Calculated properties

Compound & System & Method & Remark & Result \\
\hline
hydroxylated monoclinic HfO2(-111), with 2.3 terminal OH and 2.3 bridging OH per nm² & reaction Mo(CO)6 → Mo(CO)5* + CO, 1.31 nm² cell, gas at 10 Pa & transition-state theory on r²SCAN+rVV10 & this method missed its lab check on sticking probabilities; with estimated vibrations & log10 of the net rate per site in s⁻¹, ignoring competing reactions (150 °C) -5.2; log10 of the net rate per site in s⁻¹, ignoring competing reactions (250 °C) -4.3; log10 of the net rate per site in s⁻¹, ignoring competing reactions (350 °C) -3.7; log10 of the net rate per site in s⁻¹, ignoring competing reactions (450 °C) -3.2 \\
Ru(0001), with a quarter layer of O in hcp hollows (2×2) & reaction Ru(EtCp)2 → C14H17Ru* + H* (by C-H scission, with the H going to the surface's O; Ru(EtCp)2 = bis(ethylcyclopentadienyl)ruthenium) at a full inhibitor layer of (dimethylamino)trimethylsilane (bound by SiMe3(NMe2) → SiC3H9* + C2H6N*; 1.1 per nm²), 1.76 nm² cell, gas at 10 Pa & transition-state theory on r²SCAN+rVV10 & not checked against measurements; from a constrained structure, not a true saddle; the inhibitors move aside, over an unknown barrier; the product can fall back, so it assumes a further step that takes 1 s; with estimated vibrations & log10 of the net rate per site in s⁻¹, ignoring competing reactions (150 °C) -21.4; log10 of the net rate per site in s⁻¹, ignoring competing reactions (250 °C) -20.0; log10 of the net rate per site in s⁻¹, ignoring competing reactions (350 °C) -19.1 \\
clean TiN(100) & reaction Hf(MeCp)2Me2 → C14H19Hf* + H* (by C-H scission, with the H going to the surface's N; Hf(MeCp)2Me2 = dimethylbis(methylcyclopentadienyl)hafnium), 1.78 nm² slab cell, gas phase at 10 Pa & transition-state theory on rev-vdW-DF2//r²SCAN+rVV10 & this method missed its lab check on sticking probabilities; the product can fall back, so it assumes a further step that takes 1 s; with estimated vibrations & log10 of the net rate per site in s⁻¹, ignoring competing reactions (150 °C) -16.2; log10 of the net rate per site in s⁻¹, ignoring competing reactions (250 °C) -16.1; log10 of the net rate per site in s⁻¹, ignoring competing reactions (350 °C) -16.0; log10 of the net rate per site in s⁻¹, ignoring competing reactions (450 °C) -15.9 \\
bare amorphous Al2O3 & reaction HfCl4 → HfCl3* + Cl* at a full inhibitor layer of aniline (bound by aniline → C6H6N* + H*; 2.7 per nm²), less one molecule per cell,, 1.11 nm² cell, gas at 10 Pa & transition-state theory on rev-vdW-DF2//r²SCAN+rVV10 & not checked against measurements; one patch of a glass that a learned potential made; the product can fall back, so it assumes a further step that takes 1 s; with estimated vibrations & log10 of the net rate per site in s⁻¹, ignoring competing reactions (150 °C) -1.3; log10 of the net rate per site in s⁻¹, ignoring competing reactions (250 °C) -1.1; log10 of the net rate per site in s⁻¹, ignoring competing reactions (350 °C) -2.7 \\
amorphous Si$_3$N$_4$ substrate (NH$_2$ density 4.3/nm², NH density 4.3/nm²) after HF-eliminating chemisorption of the WF$_6$ precursor on N-H* to give N-WF$_5$* & reaction WF5* + H2 → WHF4* + HF, 1.16 nm² slab cell, gas phase at 10 Pa & transition-state theory on r²SCAN+rVV10 & not checked against measurements; its edge-sharing tetrahedra may be unusually reactive; one patch of a glass that a learned potential made; the precursor's own reaction is doubtful; the slab has a lower form & log10 of the net rate per site in s⁻¹, ignoring competing reactions (150 °C) -13.6; log10 of the net rate per site in s⁻¹, ignoring competing reactions (250 °C) -10.0; log10 of the net rate per site in s⁻¹, ignoring competing reactions (350 °C) -7.5; log10 of the net rate per site in s⁻¹, ignoring competing reactions (450 °C) -5.8 \\
methylated a-SiO$_2$ (SiOCH model) with 2.8 Si-CH$_3$ and 1.4 OH per nm² & reaction Ru(tmm)(CO)3 → Ru(tmm)(CO)2* + CO (Ru(tmm)(CO)3 = tricarbonyl(trimethylenemethane)ruthenium) at a full inhibitor layer of 1,3-diisopropylimidazol-2-ylidene (bound by IiPr + H* → C9H17N2*; 0.7 per nm²), 1.45 nm² slab cell, gas phase at 10 Pa & transition-state theory on optB88-vdW//r²SCAN+rVV10 & not checked against measurements; from a constrained structure, not a true saddle; one patch of a glass that a learned potential made; the slab may have a lower form; with estimated vibrations & log10 of the net rate per site in s⁻¹, ignoring competing reactions (150 °C) -22.8; log10 of the net rate per site in s⁻¹, ignoring competing reactions (250 °C) -18.5; log10 of the net rate per site in s⁻¹, ignoring competing reactions (350 °C) -15.6 \\
bare Cu(111) & reaction [C4H9S]* + RuCpEt(CO)2 → Et* + [C4H9S]Ru(C5H5)(CO)2 (RuCpEt(CO)2 = dicarbonyl(cyclopentadienyl)(ethyl)ruthenium) at a full inhibitor layer of butanethiol (bound by BuSH → C4H9S* + ½ H2; 6.1 per nm²), 1.48 nm² cell, gas at 10 Pa & transition-state theory on rev-vdW-DF2//r²SCAN+rVV10 & not checked against measurements; a surface atom is drawn up, over an unknown barrier; an inhibitor lifts off the surface, over an unknown barrier; from a constrained structure, not a true saddle; the final products' energy is unknown; with estimated vibrations & log10 of the net rate per site in s⁻¹, ignoring competing reactions (150 °C) -57.0; log10 of the net rate per site in s⁻¹, ignoring competing reactions (250 °C) -46.5; log10 of the net rate per site in s⁻¹, ignoring competing reactions (350 °C) -39.3 \\
dimerized (100) face of Si$_{0.5}$Ge$_{0.5}$ (2×1 reconstruction, every dimer atom singly H-terminated) & reaction Si-H* + PH2(tBu) → Si-PH(tBu)* + H2 (PH2(tBu) = (tert-butyl)phosphine), 1.22 nm² slab cell, gas phase at 10 Pa & transition-state theory on HSE06-D3(BJ)//r²SCAN+rVV10 & r2SCAN+rVV10 missed its lab check on sticking probabilities; one random arrangement of the alloy; with estimated vibrations & log10 of the net rate per site in s⁻¹, ignoring competing reactions (150 °C) -16.0; log10 of the net rate per site in s⁻¹, ignoring competing reactions (250 °C) -12.9; log10 of the net rate per site in s⁻¹, ignoring competing reactions (350 °C) -10.8; log10 of the net rate per site in s⁻¹, ignoring competing reactions (450 °C) -9.3 \\
amorphous Si$_2$N$_2$O slab bearing NH$_2$ (1.7 nm⁻²), OH (3.4 nm⁻²) and NH (3.4 nm⁻²) & reaction O-[C3H9Si]* + Hf(NMe2)4 → O-Hf(NMe2)3* + [C3H9Si]NMe2 (Hf(NMe2)4 = tetrakis(dimethylamido)hafnium) at a full inhibitor layer of (dimethylamino)trimethylsilane (bound by SiMe3(NMe2) + H* → SiC3H9* + C2H7N; 2.5 per nm²), 1.18 nm² slab cell, gas phase at 10 Pa & transition-state theory on r²SCAN+rVV10 & not checked against measurements; an unconfirmed saddle; its edge-sharing tetrahedra may be unusually reactive; one patch of a glass that a learned potential made; the slab has a lower form; with estimated vibrations & log10 of the net rate per site in s⁻¹, ignoring competing reactions (150 °C) -33.9; log10 of the net rate per site in s⁻¹, ignoring competing reactions (250 °C) -29.2; log10 of the net rate per site in s⁻¹, ignoring competing reactions (350 °C) -26.0 \\
hydroxylated h-La$_2$O$_3$(0001) with 10.0 OH nm⁻² & reaction O-H* + Ru(dmbd)(CO)3 → O-Ru(CO)3(dmbd·H)* (Ru(dmbd)(CO)3 = tricarbonyl(2,3-dimethylbutadiene)ruthenium), 1.20 nm² slab cell, gas phase at 10 Pa & transition-state theory on ωB97M-V//r²SCAN+rVV10 & r2SCAN+rVV10 missed its lab check on sticking probabilities; a lower path may exist; other bonds change too; the product can fall back, so it assumes a further step that takes 1 s; the slab has a lower form; the surface has many forms, and lower ones may exist; with estimated vibrations & log10 of the net rate per site in s⁻¹, ignoring competing reactions (150 °C) -25.5; log10 of the net rate per site in s⁻¹, ignoring competing reactions (250 °C) -23.8; log10 of the net rate per site in s⁻¹, ignoring competing reactions (350 °C) -22.7; log10 of the net rate per site in s⁻¹, ignoring competing reactions (450 °C) -21.8 \\
bare (110) face of tungsten & reaction Mo(MeCp)(CO)2(NO) → Mo(MeCp)(CO)(NO)* + CO* (Mo(MeCp)(CO)2(NO) = dicarbonyl(methylcyclopentadienyl)(nitrosyl)molybdenum) at a full inhibitor layer of butanethiol (bound by BuSH → C4H9S* + ½ H2; 6.1 per nm²), 1.48 nm² slab cell, gas phase at 10 Pa & transition-state theory on optB88-vdW//r²SCAN+rVV10 & not checked against measurements; from a constrained structure, not a true saddle; the final products' energy is unknown; the inhibitors move aside, over an unknown barrier; the top may be a constrained point on the way into the layer; with estimated vibrations & log10 of the net rate per site in s⁻¹, ignoring competing reactions (150 °C) -62.0; log10 of the net rate per site in s⁻¹, ignoring competing reactions (250 °C) -51.0; log10 of the net rate per site in s⁻¹, ignoring competing reactions (350 °C) -43.6 \\
model native oxide of Mo: a-MoO$_3$, 4.1 OH nm⁻² & reaction O-H* + MoO2Cl2 → O-MoO2Cl* + HCl at a full inhibitor layer of ethanol (bound by EtOH + OH* → C2H5O* + H2O; 3.4 per nm²), less one molecule per cell,, 1.46 nm² slab cell, gas phase at 10 Pa & transition-state theory on rev-vdW-DF2//r²SCAN+rVV10 & not checked against measurements; a structure isn't fully relaxed; from a constrained structure, not a true saddle; one patch of a glass that a learned potential made; with estimated vibrations & log10 of the net rate per site in s⁻¹, ignoring competing reactions (250 °C) -1.2; log10 of the net rate per site in s⁻¹, ignoring competing reactions (400 °C) -1.2; log10 of the net rate per site in s⁻¹, ignoring competing reactions (550 °C) -1.1 \\
wurtzite-phase ZnO(0001) hydroxylated to a coverage of 5.6 bridge-bonded OH per nm² & reaction O-H* + Ru(EtCp)2 → O-Ru(EtCp)* + EtCpH (Ru(EtCp)2 = bis(ethylcyclopentadienyl)ruthenium) at a full inhibitor layer of (dimethylamino)trimethylsilane (bound by SiMe3(NMe2) + H* → SiC3H9* + C2H7N; 2.8 per nm²), 1.44 nm² slab cell, gas phase at 10 Pa & transition-state theory on r²SCAN+rVV10 & not checked against measurements; from a constrained structure, not a true saddle; the final products' energy is unknown; the polar slab has an unscreened field; with estimated vibrations & log10 of the net rate per site in s⁻¹, ignoring competing reactions (150 °C) -52.7; log10 of the net rate per site in s⁻¹, ignoring competing reactions (250 °C) -42.9; log10 of the net rate per site in s⁻¹, ignoring competing reactions (350 °C) -36.2 \\
bare (110) face of molybdenum & reaction CHO2* + H2 → HCOOH + H* at a full inhibitor layer of HCOOH (bound by HCOOH → CHO2* + ½ H2; 7.2 per nm²), 1.54 nm² slab cell, gas phase at 10 Pa & transition-state theory on optB88-vdW//r²SCAN+rVV10 & r2SCAN+rVV10 missed its lab check on layers' densities and losses; a lower path may exist; the saddle may be that of another motion & log10 of the net rate per site in s⁻¹, ignoring competing reactions (150 °C) -15.4; log10 of the net rate per site in s⁻¹, ignoring competing reactions (250 °C) -11.8; log10 of the net rate per site in s⁻¹, ignoring competing reactions (350 °C) -9.4; log10 of the net rate per site in s⁻¹, ignoring competing reactions (450 °C) -7.6 \\
hydroxylated rutile SnO$_2$(110) carrying 4.7 terminal OH per nm² and 4.7 bridging OH per nm² & reaction C3H9OSi* + H* → C3H10OSi at a full inhibitor layer of (dimethylamino)trimethylsilane (bound by SiMe3(NMe2) + H* → SiC3H9* + C2H7N; 2.3 per nm²), 1.29 nm² supercell & transition-state theory on ωB97M-V//r²SCAN+rVV10 & r2SCAN+rVV10 missed its lab check on layers' densities and losses; no saddle was found; sensitive to the slab's thickness & log10 of the net rate per site in s⁻¹, ignoring competing reactions (150 °C) -10.9; log10 of the net rate per site in s⁻¹, ignoring competing reactions (250 °C) -5.2; log10 of the net rate per site in s⁻¹, ignoring competing reactions (350 °C) -1.4; log10 of the net rate per site in s⁻¹, ignoring competing reactions (450 °C) 1.4 \\
bare (0001) face of cobalt & reaction MoCl5 → MoCl5* (between the inhibitors) at a full inhibitor layer of ethanol (bound by EtOH → C2H5O* + ½ H2; 5.4 per nm²), 1.47 nm² slab cell, gas phase at 10 Pa & transition-state theory on r²SCAN+rVV10 & not checked against measurements; from a constrained structure, not a true saddle; the adsorbed precursor is ionized, so this holds only at about one per cell; the inhibitors move aside, over an unknown barrier; the product can fall back, so it assumes a further step that takes 1 s; the top may be a constrained point on the way into the layer; with estimated vibrations & log10 of the net rate per site in s⁻¹, ignoring competing reactions (250 °C) 4.1; log10 of the net rate per site in s⁻¹, ignoring competing reactions (400 °C) 4.0; log10 of the net rate per site in s⁻¹, ignoring competing reactions (550 °C) 1.9 \\
disordered RuO2 layer on Ru(0001), with 3.8 OH per nm² (a model of ruthenium's native oxide), carrying the product of O-H* + MoOF4 → O-MoOF3* + HF & reaction MoOF3* + H2 → MoHF3(OH)*, 1.57 nm² slab cell, gas phase at 10 Pa & transition-state theory on r²SCAN+rVV10 & not checked against measurements; one patch of a glass that a learned potential made; the product can fall back, so it assumes a further step that takes 1 s; with estimated vibrations & log10 of the net rate per site in s⁻¹, ignoring competing reactions (150 °C) -24.2; log10 of the net rate per site in s⁻¹, ignoring competing reactions (250 °C) -21.8; log10 of the net rate per site in s⁻¹, ignoring competing reactions (350 °C) -20.2; log10 of the net rate per site in s⁻¹, ignoring competing reactions (450 °C) -19.0 \\
wurtzite CoO(0001) with 5.7 bridging OH per nm² (a model of cobalt's native oxide), carrying the product of Ru(dmbd)(CO)3 → Ru(dmbd)(CO)2* + CO & reaction Ru(dmbd)(CO)2* + H2 → RuH(CO)2(dmbd·H)*, 1.40 nm² slab cell, gas phase at 10 Pa & transition-state theory on r²SCAN+rVV10 & not checked against measurements; the product can fall back, so it assumes a further step that takes 1 s & log10 of the net rate per site in s⁻¹, ignoring competing reactions (150 °C) -13.7; log10 of the net rate per site in s⁻¹, ignoring competing reactions (250 °C) -10.6; log10 of the net rate per site in s⁻¹, ignoring competing reactions (350 °C) -9.6; log10 of the net rate per site in s⁻¹, ignoring competing reactions (450 °C) -9.7 \\
bare β-Mo2N(001) & reaction HfCl4 → HfCl3* + Cl*, 1.44 nm² cell, gas at 10 Pa & transition-state theory on rev-vdW-DF2//r²SCAN+rVV10 & this method missed its lab check on sticking probabilities; its electronic state is in doubt; r2SCAN+rVV10's magnetism here may be an artefact; the product can fall back, so it assumes a further step that takes 1 s; the product is barely a minimum; the slab has a lower form & log10 of the net rate per site in s⁻¹, ignoring competing reactions (150 °C) -9.3; log10 of the net rate per site in s⁻¹, ignoring competing reactions (250 °C) -7.3; log10 of the net rate per site in s⁻¹, ignoring competing reactions (350 °C) -6.0; log10 of the net rate per site in s⁻¹, ignoring competing reactions (450 °C) -5.0 \\
bare (111) face of platinum & reaction C5H14NSi* → CH2* + C4H12NSi* at a full inhibitor layer of (dimethylamino)trimethylsilane (bound by SiMe3(NMe2) → SiC5H14N* + ½ H2; 1.8 per nm²), 1.67 nm² supercell & transition-state theory on rev-vdW-DF2//r²SCAN+rVV10 & r2SCAN+rVV10 missed its lab check on layers' densities and losses; faster ways of decomposing weren't searched; the product can fall back, so it assumes a further step that takes 1 s; the products may lie far above their lowest places; with estimated vibrations & log10 of the net rate per site in s⁻¹, ignoring competing reactions (150 °C) 0.0; log10 of the net rate per site in s⁻¹, ignoring competing reactions (250 °C) -0.1; log10 of the net rate per site in s⁻¹, ignoring competing reactions (350 °C) -0.2; log10 of the net rate per site in s⁻¹, ignoring competing reactions (450 °C) -0.2 \\